Calculated properties

Formula; Space group; System; Method; Remark; Result
rhombohedral HgZnSeTe; R3m, no. 160; -3% strain along the [0001] axis, no transverse cell relaxation; Stillinger-Weber (force field); -; lowest optical phonon frequency at Γ (imaginary shown as negative) 56.77 cm^-1
orthorhombic Pt₂AgCu₅; Cmmm, no. 65; under biaxial strain of +1.5% in the (010) plane; DFT-PBE; doubtful; N(E) within ~0.2 eV of EF 0.362 states/eV per atom
YScN2; P4/mmm; -; DFT-r2SCAN; -; hole effective mass (harmonic mean over directions) 0.361 m_e
trigonal Zr₂InS₃; P-3m1, no. 164; lattice parameters set to Zr₂InSe₃ values; DFT-PBE; -; "nearest-neighbor distance averaged over all atoms 2.812 Å; S-site bond distance averaged over the first neighbor shell 2.642 Å"
cubic NiTiSb; F-43m, no. 216; -; DFT-PBEsol; -; calculated bandgap energy 0.0 eV
tetragonal TlAgNiF₄; I4mm, no. 107; lattice parameters set to TlNaNiF₄ values; DFT-PBEsol; -; "nearest-neighbor distance averaged over all atoms 2.132 Å; ⟨dNN⟩ (Ag site, 9-fold coordination) 2.703 Å"
SbFeO2F2; C2/c; at 2 GPa; DFT-PBEsol; doubtful: the result may have an error that comes from the set-up or the analysis; maximum site-projected spin moment 3.699 μB
Nb3VC3Si; P3m1; -1% uniaxial strain along [1-100]; PET-OMAD-S (machine-learned potential); -; volume 12 Å3/atom
α-Mg3Bi2; P-3m1; -; DFT-PBEsol; -; lowest optical phonon frequency at Γ (imaginary shown as negative) 53.14 cm^-1
orthorhombic Ga₂OTeI₂; Pmm2, no. 25; -; r²SCAN+rVV10; -; volume 25 Å3/atom
hexagonal Na₂AuAgZn₂; P-6m2, no. 187; -; SevenNet-l3i5 (machine-learned potential); doubtful: it relaxed to a cell whose proportions differ from the given one's by over 8%; "Hill shear modulus 10.50 GPa; polycrystalline Young's modulus (Hill) 28.66 GPa; elastic stiffness constant C11 79.43 GPa; elastic stiffness constant C12 45.28 GPa; elastic stiffness constant C13 34.95 GPa; elastic stiffness constant C33 27.23 GPa"
B2 NiAl; Pm-3m; -1.6% biaxial strain in the (110) plane; PET-MAD-S 1.6 (machine-learned potential); -; "E_strain 6.453 meV/atom; mean in-plane normal stress in the tension-positive convention -5.691 GPa"
Ta2Nb3C2N3; Amm2; +3.6% biaxial strain in the (001) plane; DFT-r2SCAN; -; volume 12 Å3/atom
GaAlSb2; P3m1; -4.5% biaxial strain in the (11-20) plane, other dimensions held; DFT (LDA); -; calculated smallest direct gap 0.250 eV
trigonal Cu₂ScAlO₄; P-3m1, no. 164; -; MACE-MPA-0 (machine-learned potential); -; volume 12 Å3/atom
orthorhombic ordered AlSe₀.₅S₀.₅; Pmn2₁, no. 31; -; HSE06@PBE; -; calculated smallest direct gap 2.445 eV